According to ωB97X-D3(BJ), gaseous ReI4⁺ (triplet, cation of: rhenium tetraiodide) has a zero-point vibrational energy of 0.082 eV, a smallest harmonic wavenumber of 54 cm^-1 and a highest harmonic frequency ω$_{max}$ of 274 cm^-1.
At the ωB97X-D3(BJ) level, gaseous ZnF(NH2)⁻ (doublet, anion of: amidofluorozinc) shows a zero-point vibrational energy of 0.686 eV, a smallest harmonic wavenumber of 120 cm^-1 and a highest harmonic frequency ω$_{max}$ of 3592 cm^-1.
At the ωB97X-D3(BJ) level, gaseous Ru(PF3)2⁺ (doublet, cation of: bis(trifluorophosphine)ruthenium) shows a zero-point vibrational energy of 0.620 eV.
At the ωB97X-D3(BJ) level, gaseous TaCl4(StBu) (name: (tert-butanethiolato)tetrachlorotantalum) shows a zero-point vibrational energy of 3.545 eV.
At the ωB97X-D3(BJ) level, gaseous BCl(NEtMe) (name: chloro(ethylmethylamido)boron) shows a zero-point vibrational energy of 3.168 eV.
According to ωB97X-D3(BJ), gaseous LaH2(OH) (name: dihydrido(hydroxo)lanthanum) has a zero-point vibrational energy of 0.557 eV, a smallest harmonic wavenumber of 244 cm^-1 and a highest harmonic frequency ω$_{max}$ of 3979 cm^-1.
According to ωB97X-D3(BJ), gaseous MoBr2(CO)3⁻ (doublet, anion of: dibromotricarbonylmolybdenum) has a zero-point vibrational energy of 0.718 eV.
At the ωB97X-D3(BJ) level, gaseous AlI2 (name: aluminium diiodide) shows a zero-point vibrational energy of 0.050 eV.
At the ωB97X-D3(BJ) level, gaseous InMe(NH2)2⁺ (doublet, cation of: diamido(methyl)indium) (remark: a structure keeps a stray imaginary mode) shows a zero-point vibrational energy of 2.294 eV.
According to ωB97X-D3(BJ), gaseous InO⁺ (triplet, in loosely held pieces, cation of: indium monoxide) has a zero-point vibrational energy of 0.008 eV and a harmonic vibrational frequency of 130 cm^-1.
According to ωB97X-D3(BJ), gaseous Si(SiCl3)⁻ (triplet, anion of: (trichlorosilyl)silicon) has a zero-point vibrational energy of 0.164 eV, a smallest harmonic wavenumber of 112 cm^-1 and a highest harmonic frequency ω$_{max}$ of 546 cm^-1.
At the ωB97X-D3(BJ) level, gaseous MnH (name: manganese monohydride) (remark: a ground state's spin is unsure) shows a zero-point vibrational energy of 0.095 eV and a harmonic vibrational frequency of 1532 cm^-1.
At the ωB97X-D3(BJ) level, gaseous NiF(dmap) (name: (1-dimethylamino-2-propoxo)fluoronickel) shows a zero-point vibrational energy of 4.797 eV.
According to ωB97X-D3(BJ), gaseous Se(NH2)2⁺ (doublet, cation of: diamidoselenium) has a zero-point vibrational energy of 1.414 eV, a smallest harmonic wavenumber of 63 cm^-1 and a highest harmonic frequency ω$_{max}$ of 3662 cm^-1.
According to ωB97X-D3(BJ), gaseous iBu (name: isobutyl radical) has a zero-point vibrational energy of 3.191 eV.
According to ωB97X-D3(BJ), gaseous Cu(allyl)2⁻ (singlet, rearranged, anion of: bis(allyl)copper) has a zero-point vibrational energy of 3.713 eV.
According to ωB97X-D3(BJ), gaseous Al(vinyl)⁻ (doublet, anion of: vinylaluminium) (remark: more diffuse functions might bind the anion more; the ion is at best metastable) has a zero-point vibrational energy of 1.072 eV, a smallest harmonic wavenumber of 171 cm^-1 and a highest harmonic frequency ω$_{max}$ of 3134 cm^-1.
At the ωB97X-D3(BJ) level, gaseous SiF3O⁻ (singlet, anion of: trifluorosiloxy radical) shows a zero-point vibrational energy of 0.333 eV, a smallest harmonic wavenumber of 270 cm^-1 and a highest harmonic frequency ω$_{max}$ of 1212 cm^-1.
According to ωB97X-D3(BJ), gaseous SiO⁺ (doublet, cation of: silicon monoxide) has a zero-point vibrational energy of 0.071 eV and a harmonic vibrational frequency of 1142 cm^-1.
According to ωB97X-D3(BJ), gaseous SH(NEtMe)⁻ (doublet, in loosely held pieces, anion of: (ethylmethylamido)hydridosulfur) has a zero-point vibrational energy of 3.092 eV.
According to ωB97X-D3(BJ), gaseous SbBr3⁻ (doublet, anion of: antimony tribromide) has a zero-point vibrational energy of 0.046 eV.
At the ωB97X-D3(BJ) level, gaseous APTES⁺ (doublet, cation of: (3-aminopropyl)triethoxysilane) shows a zero-point vibrational energy of 8.940 eV.
At the ωB97X-D3(BJ) level, gaseous Ti(CH2SiMe3)Cl3⁻ (doublet, anion of: trichloro(trimethylsilylmethyl)titanium) shows a zero-point vibrational energy of 3.826 eV.
At the ωB97X-D3(BJ) level, gaseous AlMe3(C2H4) (name: (ethylene)trimethylaluminium) shows a zero-point vibrational energy of 4.376 eV.